Computed values

| Formula | Space group | Theory | Compression modulus [GPa] |
|---|---|---|---|
| cubic intermetallic Rh2CuAl | Fm-3m | r2SCAN | 214 |